First-principles data

crystal, symmetry, method, calculated band gap [eV]
PdSiGe, "Pmn21, #31", DFT-HSE06, 0.00